Computed values

Within r2SCAN meta-GGA, diffusion of interstitial B in zincblende Si0.5Ge0.5 (F-43m) (an ordered alloy, path: the lowest for long-range travel, charge +1) (remark: a rival form or path lies close; not checked against measurements) is found to have an activation volume for migration (positive when the barrier increases with pressure) of -4.8 Å3, a lowest slope of migration energy vs. tensile biaxial strain in the (001) plane among hop orientations of -4 meV/%, a dE_m/dε for in-plane biaxial strain, (001) plane (ε > 0 in tension, max. over orientations) of 106 meV/%, a lower limit over orientations of the slope of hopping barrier versus tensile strain, uniaxial loading along [110] of -73 meV/% and an upper limit over orientations of the slope of hopping barrier versus tensile strain, uniaxial loading along [110] of 82 meV/%.
Diffusion of interstitial H in wurtzite AlN (P6_3mc) (path: the lowest for long-range travel within one plane, charge +1) was studied in HSE06 hybrid DFT (remark: a rival form or path lies close; not checked against measurements), where its activation volume for migration (positive when the barrier increases with pressure) equals -3.9 Å3, its ∂E_m/∂ε_biax in the (001) plane, tensile strain positive equals 116 meV/%, its lower limit over orientations of the slope of hopping barrier versus tensile strain, uniaxial loading along [100] equals 7 meV/% and its upper limit over orientations of the slope of hopping barrier versus tensile strain, uniaxial loading along [100] equals 109 meV/%.
Diffusion of the N(O)-V(O) complex in theta-Al2O3 (path: the lowest for long-range travel along one line, charge +1) was studied in HSE06 hybrid DFT (remark: a rival form or path lies close; not checked against measurements), where its activation volume for migration (positive when the barrier increases with pressure) equals -2.9 Å3, its ∂E_m/∂ε_biax in the (001) plane, tensile strain positive equals 178 meV/% and its strain coefficient of the migration energy under uniaxial tension along [100] equals 274 meV/%.
Within DFT (PBEsol), diffusion of the Sn(W)-V(W) complex in bcc W (path: the lowest for long-range travel) (remark: this method missed its lab check) is found to have an activation volume for migration (positive when the barrier increases with pressure) of 0.7 Å3, a lowest slope of migration energy vs. tensile biaxial strain in the (110) plane among hop orientations of -84 meV/%, a dE_m/dε for in-plane biaxial strain, (110) plane (ε > 0 in tension, max. over orientations) of 75 meV/%, a lower limit over orientations of the slope of hopping barrier versus tensile strain, uniaxial loading along [100] of -15 meV/% and an upper limit over orientations of the slope of hopping barrier versus tensile strain, uniaxial loading along [100] of 11 meV/%.
Diffusion of the Ge(Au)-V(Au) complex in Au (Fm-3m) (path: the lowest for long-range travel) was studied in r2SCAN meta-GGA (remark: a rival form or path lies close; the same calculation in PBEsol missed its lab check), where its activation volume for migration (positive when the barrier increases with pressure) equals 2.2 Å3, its lowest slope of migration energy vs. tensile biaxial strain in the (111) plane among hop orientations equals -41 meV/%, its dE_m/dε for in-plane biaxial strain, (111) plane (ε > 0 in tension, max. over orientations) equals 30 meV/%, its lower limit over orientations of the slope of hopping barrier versus tensile strain, uniaxial loading along [100] equals -30 meV/% and its upper limit over orientations of the slope of hopping barrier versus tensile strain, uniaxial loading along [100] equals 13 meV/%.
Within HSE06 hybrid DFT, diffusion of the S(O)-V(O) complex in bixbyite In2O3 (path: the lowest for long-range travel, charge +2) (remark: a rival form or path lies close; not checked against measurements) is found to have an activation volume for migration (positive when the barrier increases with pressure) of 9.0 Å3, a lowest slope of migration energy vs. tensile biaxial strain in the (001) plane among hop orientations of -142 meV/%, a dE_m/dε for in-plane biaxial strain, (001) plane (ε > 0 in tension, max. over orientations) of -55 meV/%, a lower limit over orientations of the slope of hopping barrier versus tensile strain, uniaxial loading along [110] of -120 meV/% and an upper limit over orientations of the slope of hopping barrier versus tensile strain, uniaxial loading along [110] of 38 meV/%.
Within HSE06 hybrid DFT, diffusion of interstitial Ga in zincblende SiC (path: the lowest for long-range travel, charge +3) (remark: a rival form or path lies close; not checked against measurements) is found to have an activation volume for migration (positive when the barrier increases with pressure) of 1.7 Å3, a ∂E_m/∂ε_biax in the (001) plane, tensile strain positive of -33 meV/%, a lower limit over orientations of the slope of hopping barrier versus tensile strain, uniaxial loading along [110] of -60 meV/% and an upper limit over orientations of the slope of hopping barrier versus tensile strain, uniaxial loading along [110] of 25 meV/%.
Diffusion of interstitial C in θ-TaN (P-6m2) (path: the lowest for long-range travel) was studied in DFT (PBEsol) (remark: a rival form or path lies close; a doubtful electronic state; not checked against measurements), where its activation volume for migration (positive when the barrier increases with pressure) equals -1.2 Å3, its ∂E_m/∂ε_biax in the (001) plane, tensile strain positive equals -154 meV/%, its lower limit over orientations of the slope of hopping barrier versus tensile strain, uniaxial loading along [100] equals -122 meV/% and its upper limit over orientations of the slope of hopping barrier versus tensile strain, uniaxial loading along [100] equals -20 meV/%.
Within r2SCAN meta-GGA, diffusion of interstitial C in hcp Ru (path: the lowest for long-range travel along one line) (remark: a rival form or path lies close; the same calculation in PBEsol missed its lab check) is found to have an activation volume for migration (positive when the barrier increases with pressure) of 2.1 Å3, a ∂E_m/∂ε_biax in the (001) plane, tensile strain positive of -261 meV/% and a strain coefficient of the migration energy under uniaxial tension along [100] of -96 meV/%.
Within r2SCAN meta-GGA, diffusion of interstitial Ag in C (Fd-3m) (path: the lowest for long-range travel, charge 0) (remark: a change of spin could lower the barrier; a rival form or path lies close; this method missed its lab check) is found to have an activation volume for migration (positive when the barrier increases with pressure) of 0.5 Å3, a lowest slope of migration energy vs. tensile biaxial strain in the (001) plane among hop orientations of -114 meV/%, a dE_m/dε for in-plane biaxial strain, (001) plane (ε > 0 in tension, max. over orientations) of 149 meV/%, a lower limit over orientations of the slope of hopping barrier versus tensile strain, uniaxial loading along [110] of -142 meV/% and an upper limit over orientations of the slope of hopping barrier versus tensile strain, uniaxial loading along [110] of 289 meV/%.
Diffusion of interstitial H in alpha-Ge (path: the lowest for long-range travel, charge +1) was studied in DFT (PBEsol) (remark: the same calculation in r2SCAN missed its lab check), where its activation volume for migration (positive when the barrier increases with pressure) equals -5.4 Å3, its lowest slope of migration energy vs. tensile biaxial strain in the (001) plane among hop orientations equals 13 meV/%, its dE_m/dε for in-plane biaxial strain, (001) plane (ε > 0 in tension, max. over orientations) equals 34 meV/%, its lower limit over orientations of the slope of hopping barrier versus tensile strain, uniaxial loading along [110] equals 0 meV/% and its upper limit over orientations of the slope of hopping barrier versus tensile strain, uniaxial loading along [110] equals 16 meV/%.
Within DFT (PBEsol), diffusion of interstitial F in wurtzite GaN (P6_3mc) (path: the lowest for long-range travel along one line, charge -1) (remark: a rival form or path lies close; not checked against measurements) is found to have an activation volume for migration (positive when the barrier increases with pressure) of 2.6 Å3, a ∂E_m/∂ε_biax in the (001) plane, tensile strain positive of -223 meV/% and a strain coefficient of the migration energy under uniaxial tension along [100] of -75 meV/%.
Within DFT (PBEsol), diffusion of the F(N)-V(N) complex in rocksalt TiN (Fm-3m) (path: the lowest for long-range travel) (remark: a rival form or path lies close; not checked against measurements) is found to have an activation volume for migration (positive when the barrier increases with pressure) of 5.2 Å3, a lowest slope of migration energy vs. tensile biaxial strain in the (001) plane among hop orientations of -193 meV/%, a dE_m/dε for in-plane biaxial strain, (001) plane (ε > 0 in tension, max. over orientations) of -104 meV/%, a lower limit over orientations of the slope of hopping barrier versus tensile strain, uniaxial loading along [100] of -109 meV/% and an upper limit over orientations of the slope of hopping barrier versus tensile strain, uniaxial loading along [100] of -35 meV/%.
Diffusion of interstitial Br in baddeleyite-type HfO2 (path: the lowest for long-range travel within one plane, charge +1) was studied in DFT (PBEsol) (remark: a rival form or path lies close; not checked against measurements), where its activation volume for migration (positive when the barrier increases with pressure) equals 3.1 Å3, its ∂E_m/∂ε_biax in the (001) plane, tensile strain positive equals -181 meV/% and its strain coefficient of the migration energy under uniaxial tension along [100] equals 6 meV/%.
Within RPBE, Mg migration by the vacancy mechanism in Mo (Im-3m) (path: the lowest for long-range travel, on Mo's site, paired with a vacancy of Mo) (remark: a rival form or path lies close; the same calculation in PBEsol missed its lab check) is found to have an activation volume for migration (positive when the barrier increases with pressure) of 0.2 Å3, a lowest slope of migration energy vs. tensile biaxial strain in the (110) plane among hop orientations of -49 meV/%, a dE_m/dε for in-plane biaxial strain, (110) plane (ε > 0 in tension, max. over orientations) of 53 meV/%, a lower limit over orientations of the slope of hopping barrier versus tensile strain, uniaxial loading along [100] of -4 meV/% and an upper limit over orientations of the slope of hopping barrier versus tensile strain, uniaxial loading along [100] of 5 meV/%.
Within DFT (PBEsol), diffusion of the Ta(Zr)-V(Zr) complex in B1 ZrN (path: the lowest for long-range travel) (remark: a rival form or path lies close; not checked against measurements) is found to have an activation volume for migration (positive when the barrier increases with pressure) of 8.7 Å3, a lowest slope of migration energy vs. tensile biaxial strain in the (001) plane among hop orientations of -373 meV/%, a dE_m/dε for in-plane biaxial strain, (001) plane (ε > 0 in tension, max. over orientations) of -169 meV/%, a lower limit over orientations of the slope of hopping barrier versus tensile strain, uniaxial loading along [100] of -156 meV/% and an upper limit over orientations of the slope of hopping barrier versus tensile strain, uniaxial loading along [100] of 15 meV/%.